Calculated properties

ordered In0.25Al0.75N in Amm2, #38, V_Al⁰ center (site 1 of 2), periodic cell with 32 atoms by DFT-LDA (remark: doubtful: the moment doesn't fit the electron count, so bands are partly filled on this k-mesh) -> theoretical max. energy gap near EF 1.710 eV, theoretical energy of the lowest unoccupied state relative to the highest occupied state 0.000 eV
Be2MgP2 in P-3m1, #164, V_Be⁰ center, supercell size: 45 atoms, reference: pure elements by PET-OMat-S+D3(BJ) (machine-learned potential) -> formation enthalpy 1.96 eV
ZnCdMgSe3 in Imm2, #44, (010) facet, film 4.2 angstroms in thickness by hybrid DFT (HSE06) -> theoretical Eg 3.18 eV
ordered Hf0.5Zr1.5S3 in C2/m, #12 by SevenNet-l3i5 (machine-learned potential) (remark: without LO-TO splitting) -> highest optical phonon frequency at Γ 356 cm-1
Ti2CSb in R-3m, #166, N_C center, 1 of 7 replaced by LDA+SOC (remark: doubtful: it includes the strain energy of another functional's geometry) -> ΔE_sub -2.19 eV
Y4Zn2SnSiN8 in Cm by DFT (PBEsol) -> harmonic average of the effective mass of holes over crystal directions 2.173 m0
Hg5SeTe4 in I-4, (100) surface, 20.3 Å film by DFT (r2SCAN) -> electron affinity χ 4.64 eV
δ-AlLiO2, (110) facet, film 6.9 angstroms in thickness by LAK -> ionization potential (IP) 5.86 eV
Ag4Au3 in C2/m, #12 by r2SCAN+rVV10 -> E_f -0.01 eV atom⁻¹
MgBe2Zn2S5 in R3m, (11-20) surface, 3.7 Å film by hybrid DFT (HSE06) -> theoretical Eg 4.35 eV
double perovskite CoCa2TeO6, Ca_Co⁰ center, supercell size: 40 atoms, reference: pure elements by hybrid DFT (HSE06) -> formation enthalpy -2.90 eV
VBaAs2O8 in C2/m, #12, (100) facet, film 4.1 angstroms in thickness by vdW-DF2 (remark: doubtful) -> WF 6.91 eV
chalcopyrite GaCuTe2 in I-42d, #122 by DFT (r2SCAN) -> unit-cell parameter a 6.032 Å, lattice constant c 12.02 Å, density ρ 5.901 g/cm3, mean NN distance 2.590 Å, mean nearest-neighbour (NN) distance of tellurium for a coordination number of 4 2.609 Å [lab value: a = 6.013, c = 11.92 Å (chalcopyrite), density = 5.95 g/cm³ (chalcopyrite, 298 K)]
In4Eu, (110)-oriented film, approximately 9 Å thick, with Mg on the outermost In sites by r2SCAN+SOC -> magnetic moment per atom 1.43 μB per atom
stannite-type SnCdCu2Se4, Mn_Sn center, 1 of 4 replaced by DFT (r2SCAN) -> unit-cell parameter a 5.831 Å, lattice constant c 11.39 Å, doped-site bond distance d_avg, averaged over the 4 nearest neighbours 2.468 Å, per-atom volume change ΔV/V0 -1.538 %
Zn3Hg3Se4Te2 in Cm, #8 by hybrid DFT (HSE06) -> E_f -0.50 eV atom⁻¹
LaScAl2 in P4/mmm, (110) surface, 12.5 Å film by MGGAC -> WF 3.33 eV
FeMnYGe2 in I-4m2, #119, (100) facet, film 7.8 angstroms in thickness by DFT (r2SCAN) -> average DOS within approximately ±0.2 eV of the Fermi level 0.493 states/eV per atom, spin polarization near EF 19.29 %, maximum spin magnetic moment on a single atom 3.787 Bohr magnetons
Ca4NBiSe in Cmcm, #63, Sn_Bi center, 1 of 4 replaced by DFT-LDA (remark: doubtful) -> cell spin magnetic moment 0.007 Bohr magnetons, maximum spin magnetic moment on a single atom 0.001 Bohr magnetons
Sr2Au3Ga6 in P31m by DFT (r2SCAN) -> unit-cell parameter a 7.875 Å, lattice constant c 4.370 Å
Sn2InSe4 in I-42d, #122, (110) facet, film 3.5 angstroms in thickness by hybrid DFT (HSE06) -> theoretical Eg 0.00 eV
Bi2ZnO4 in C2/m, #12, (010) facet, film 3.4 angstroms in thickness by HSE12s+SOC -> theoretical Eg 3.31 eV
HfAgZn, (11-20) film, about 9 Å thick by DFT (PBEsol) -> WF 4.59 eV
Ti6N2O in P-31m, #162 by SevenNet-l3i5 (machine-learned potential) (remark: without LO-TO splitting) -> highest optical phonon frequency at Γ 433 cm-1